First-principles data

HSE06 ΔSCF on r2SCAN+rVV10 geometries predicts that a surface Si atom (bonded to 3 Si, and to F of the adsorbate; 2.9 Å below the adsorbate-free surface's top heavy atom; one of 2 alike) beside reacted ClF3 (split into Cl (on Si) and 3 × F (on Si)) on Si(100)(2×1) with 0.5 ML NH2 and 0.5 ML H paired on each dimer, with NH2 confined to one side of the row (0.85 nm⁻² coverage) (remark: other products may be lower) has a core-level Si 2p3/2 binding energy (from the vacuum level of the adsorbate-free surface, calibrated to one measured line) of 104.38 eV and a core-level Si 2p3/2 binding-energy shift (relative to the substrate's own line) of 1.03 eV.
DFT-HSE06 predicts that a near-interface O vacancy in a-Al2O3/β-Ga2O3(-201) (interface 2, depth 2.6 Å into a-Al2O3, 3 aluminum neighbors) (remark: one site in one model) has a net spin moment (charge state +2) of 0.00 μB and a shortest distance across the vacancy, Al-Al (charge state +2) of 3.07 Å.
CCSD(T)//ωB97X-D3(BJ) predicts that the gas-phase ion-pair formation e⁻ + SiH3(OH) → SiH3⁺ + OH⁻ + e⁻ (remark: not checked against measurements) has a thermochemical threshold energy at 0 K of 11.56 eV.
optB88-vdW//rev-vdW-DF2 gives NH3* + I* → NH2* + HI* on Si-terminated RhSi(011) (MnP-type, b < a < c) (remark: the same calculation in rev-vdW-DF2 missed its lab check) an activation barrier from the separately adsorbed reactants of 1.33 eV.
r2SCAN+rVV10 gives initially clean amorphous InGaZnO4 with 3.4 O atoms per nm² each replaced by 2 Br (1.16 nm² supercell) (remark: a rebuilt layer, which a real surface needn't reach; one patch of a glass that a learned potential made) a number of broken back bonds in the cell of 2.
transition-state theory on r2SCAN+rVV10 (no better than guessing on published processes) predicts that the initial uptake of HfCl4 with no inhibitor on pristine W(110) compared to a-SiO2 with a surface OH density of 4.1 per nm² (precursor pressure of 10 Pa) (remark: this method missed its lab check on sticking probabilities; first steps on ideal surfaces, not a film's selectivity; one patch of a glass that a learned potential made; the slab has a lower form; this approach missed its lab check on selectivity; uptake on W(110) may be too high) has a log10 of the uptake rate on W(110) over that on SiO2 (150 °C) of 0.0, a log10 of the uptake rate on W(110) over that on SiO2 (250 °C) of 0.0 and a log10 of the uptake rate on W(110) over that on SiO2 (350 °C) of 0.0.
transition-state theory on HSE06-D3(BJ)//r2SCAN+rVV10 gives the reaction O-[C3H9Si]* + Hf(NMe2)4 → O-Hf(NMe2)3* + [C3H9Si]NMe2 (Hf(NMe2)4 = tetrakis(dimethylamido)hafnium) at a full inhibitor layer of (dimethylamino)trimethylsilane (bound by SiMe3(NMe2) + H* → SiC3H9* + C2H7N; 0.7 per nm²) on methylated amorphous SiO2 as a model for SiOCH, with 2.8 Si–CH3 nm⁻² and 1.4 OH nm⁻² (1.45 nm² supercell, gas pressure 10 Pa) (remark: not checked against measurements; an unconfirmed saddle; one patch of a glass that a learned potential made; the slab may have a lower form; with estimated vibrations) a log10 of the net rate per site in s⁻¹, ignoring competing reactions (150 °C) of -14.7, a log10 of the net rate per site in s⁻¹, ignoring competing reactions (250 °C) of -12.9 and a log10 of the net rate per site in s⁻¹, ignoring competing reactions (350 °C) of -11.7.
DFT-HSE06 predicts that the Al interstitial in C-type Dy2O3 (remark: a lower state may be missing; this method missed its lab check) has a highest stable charge of 3 e and a lowest stable charge of -1 e.
DFT-PBEsol gives layered hexagonal phase of Al0.67Sc0.33N with a boron cation fraction of 16.7%, constrained to stay flat (Al24Sc16B8N48 SQS supercell, one configuration, coherent with wurtzite (0001) at +3% biaxial strain) (remark: not checked against measurements) a lattice constant a of 3.319 Å and a lattice constant c of 4.551 Å.
DFT (LDA) predicts that anatase-type TiO2 with Ti-site co-doping by 1 B and 1 Ta per 8 formula units (most favorable arrangement found, P1 symmetry, no external stress, a ≤ b in the ideal anatase frame) (remark: not checked against measurements; includes local shifts around the defects) has a mean polar displacement of Ti along a of 0.012 Å, a mean polar displacement of Ti along b of 0.023 Å and a mean polar displacement of Ti along c of 0.006 Å.
optB88-vdW//rev-vdW-DF2 predicts that the elementary step MoF6* + * → MoF5* + F* on Mo3Si(110) with Si termination (remark: this method puts whole depositions too far uphill) has a reaction energy (each species adsorbed separately) of -1.13 eV.
DFT-r2SCAN predicts that Si3Ge (P-4m2) containing 1.5×10²¹ Ga atoms/cm³ in place of 4.17% of the Si atoms (ordered alloy, periodic array of neutral dopants, site beside 2 Si and 2 Ge, at the undoped r2SCAN lattice, site symmetry mm2, no spin-orbit coupling) (remark: the same calculation in HSE06 missed its lab check; another form is close in energy, and other methods may prefer it) has a computed change in the band gap (undoped host with as many holes in jellium) of 0.032 eV, an optical effective mass (undoped host with as many holes in jellium) of 0.376 m_e and a unscreened plasma energy (undoped host with as many holes in jellium) of 2.35 eV.
PBEsol ΔSCF on HSE06 geometries predicts that a Zn atom (bonded to 3 O at 1.87 to 2.06 Å and 1 N at 1.94 Å; bonded to the added N; 1.3 Å into the amorphous In3GaZn2O8 from the interface) at N on O's site with added H (charge +2; 1.6 Å into the amorphous In3GaZn2O8 from the interface) in a stack of bilayer of a-HfO2 on top of a-In3GaZn2O8 (remark: atoms' shifts narrowly missed their lab check; one small model of the interface; includes a wider rearrangement of the stack; a lower structure may be missing) has a core-level Zn 2p binding-energy shift (relative to the same atom without the defect) of 0.06 eV, an initial-state part of the Zn 2p shift (relative to the same atom without the defect) of 0.18 eV and a final-state (screening) part of the Zn 2p shift (relative to the same atom without the defect) of -0.12 eV.
PBE0-D3(BJ)//ωB97X-D3(BJ) gives gaseous Y(OH)3 (name: trihydroxoyttrium) (remark: not checked against measurements; a structure keeps a stray imaginary mode) an adiabatic electron affinity of 0.39 eV and an anion vertical detachment energy of 0.56 eV.
ωB97X-D3(BJ) predicts that gaseous AlCl2⁺ (singlet, cation of: aluminium dichloride) has a Hirshfeld charge on the Al atom of 0.96 e and a Hirshfeld charge on each Cl atom of 0.02 e.
HSE06 on r2SCAN geometries gives the intrinsic stacking fault (ISF) on (111) in AlAs (space group F-43m) a fault energy of 23.5 mJ/m².
PBE0-D3(BJ)//ωB97X-D3(BJ) predicts that gaseous OsO3F⁻ (singlet, anion of: fluorotrioxoosmium) has an electronic energy of the triplet relative to the singlet of 0.24 eV.
DFT-r2SCAN gives a Ga atom (bonded to 4 O; 2.91 Å from the defect) at interstitial H (charge +1; as a hydroxyl; nearest metals Ga at 2.5 Å, In at 2.6 Å, Zn at 2.7 Å, Ga at 2.9 Å and Ga at 3.3 Å) in amorphous In-Ga-Zn oxide (In:Ga:Zn = 1:3:2) (remark: such values missed their lab check; a learned potential made the glass) a quadrupole coupling C_Q of ⁷¹Ga of 10.7 MHz and a field-gradient asymmetry η of 0.67.
binary-encounter-Bethe (BEB) theory on Hartree-Fock orbitals with an ωB97M-V threshold gives gaseous GaMe(Me-amd) (name: (N,N'-dimethylacetamidinato)(methyl)gallium) (remark: not checked against measurements) a total electron-impact ionization cross section at 50 eV of 18.8 Å², a total electron-impact ionization cross section at 70 eV of 20.0 Å², a total electron-impact ionization cross section at 100 eV of 19.5 Å², a total electron-impact ionization cross section at 200 eV of 15.7 Å², a total electron-impact ionization cross section at 500 eV of 9.45 Å² and a total electron-impact ionization cross section at 1000 eV of 5.82 Å².
rev-vdW-DF2 predicts that N2H4 adsorbed on CH2CHCH2-precovered Mo(110) with 2.7 CH2CHCH2 per nm² (supercell area of 1.12 nm²) has a net Bader charge on the adsorbate of 0.00 e, a work function change on adsorption of -0.66 eV and a highest harmonic wavenumber of the adsorbate of 3362 cm-1.
scalar-relativistic r2SCAN gives an isolated Ge⁰–Zr⁰ atom pair (lowest state found, referenced to the free atoms) (remark: not checked against measurements; r2SCAN's free Zr atom has a configuration that isn't the lowest in CCSD(T)) an interaction energy (1 Å apart) of 148.9 eV, an interaction energy (1.1 Å apart) of 97.26 eV, an interaction energy (1.2 Å apart) of 63.58 eV, an interaction energy (1.3 Å apart) of 41.20 eV, an interaction energy (1.4 Å apart) of 26.38 eV and an interaction energy (1.5 Å apart) of 16.62 eV.
DFT-r2SCAN predicts that an In atom (bonded to 5 O; 3.62 Å from the defect) at an O vacancy holding one H (charge -1; as H on metal; the missing O was bonded to 1 In, 1 Ga and 2 Zn; nearest metals Zn at 2.0 Å, In at 2.1 Å, Zn at 2.3 Å, Ga at 2.4 Å and Zn at 2.9 Å) in amorphous indium gallium zinc oxide with an atomic ratio of In:Ga:Zn = 5:1:6 (remark: not checked against measurements; a learned potential made the glass; it may ionize in a larger cell; metals trap two of the electrons, and in HSE06 such forms are almost never as stable as charge +1; without the cell's charged background, about 0.2 eV higher per unit of positive charge; with the core hole its sign may differ) has an initial-state In 1s binding-energy shift (relative to its element's mean in the defect-free film) of -0.41 eV and an initial-state In 1s binding-energy shift (relative to the same atom without the defect) of -0.38 eV.
B3LYP-D4/C-PCM predicts that the second intermediate in the aqueous cleavage of the Si-N bond of SiCl(OH)2-NHSiH3 (a cluster model of nitride with leftover Cl) by acid hydrolysis with H3O⁺ (3 further explicit waters, etchant at 1 mol/L, associative path; at this point: adduct) has a Si-N distance (bond to the leaving group) of 1.930 Å.
DFT-r2SCAN predicts that the fcc/C40 interface with Ir(111) ∥ TaSi2(0001) (bottom layer first, 3 lower to 1 upper surface cells, strain at most 0.7%, close-packed rows parallel) (remark: this method missed its lab check; an idealized interface) has a work of adhesion (between the lower Ir and the upper TaSi2) of 5.39 J/m².
RPBE//rev-vdW-DF2 predicts that CH3CHI adsorbed on Rh(111) (remark: the same calculation in rev-vdW-DF2 missed its lab check; some starts fell apart, so it may be short-lived) has a formation energy (against CH4(g), HI(g) and H2(g)) of 3.27 eV.
transition-state theory on HSE06-D3(BJ)//r2SCAN+rVV10 predicts that the reaction O-H* + MoCl5 → O-MoCl4* + HCl at a full inhibitor layer of butylphosphonic acid (bound by BuPO3H2 + OH* → PC4H10O3* + H2O; 3.4 per nm²), less one molecule per cell, on a-TiO2 (4.1 OH/nm²) (1.46 nm² supercell, gas pressure 10 Pa) (remark: not checked against measurements; from a constrained structure, not a true saddle; one patch of a glass that a learned potential made; the reference layer relaxed to a lower form; with estimated vibrations) has a log10 of the rate constant of the reaction from the adsorbed state in s⁻¹ (400 °C) of -0.5.
r2SCAN with HSE06 band edges predicts that Sn on Ge's site in rutile GeO2 (space group P42/mnm) has an only stable charge of 0.00 e.
r2SCAN+rVV10 predicts that SiPh(OMe)3 adsorbed on bare Co(0001) (adsorbed without dissociation, 0.68/nm²) has a deformation energy of the surface of 0.33 eV, a deformation energy of the adsorbate of 1.07 eV, an interaction energy of the deformed adsorbate and surface of -4.26 eV and a nonlocal dispersion term of the adsorption energy of -1.19 eV.
r2SCAN+rVV10 on rescaled rev-vdW-DF2 geometries predicts that Cu in place of one Si atom 4.9 Å below the Ni/Si-terminated NiSi(111) surface (axes b < a < c) (remark: the same calculation in rev-vdW-DF2 missed its lab check on pure metals) has a substitution energy (Cu taken from solid Cu, Si returned to solid Si) of 1.28 eV.
RPBE//r2SCAN+rVV10 gives the etch step *OH + *OH → *O + H2O(g) (H2O forming from OH and a neighbouring OH; once the site has reacted with 2 HBr) on clean α-Al2O3(0001) surface (cell area 1.37 nm²) (remark: not checked against measurements; the product is barely a minimum) a desorption energy of the gaseous product of 0.51 eV.
r2SCAN-D4/SMD//B3LYP-D4 with no outer waters and a literature proton hydration energy predicts that the aqueous-phase conversion of [Fe(OH)(H2O)5]⁺ to [Fe(OH)2(H2O)3] with release of H2O and H⁺ (remark: the same calculation in ωB97M-V/SMD missed its lab check; the method's mean absolute error on like measurements is 4.0 log units) has a pKa at 25 °C of 10.2.
scalar-relativistic r2SCAN predicts that an isolated Cr⁰–Fe⁰ atom pair (lowest electronic state found, unrestricted calculation) has a net number of unpaired spins (1.3 Å apart) of 2, a net number of unpaired spins (1.4 Å apart) of 2 and a net number of unpaired spins (1.5 Å apart) of 2.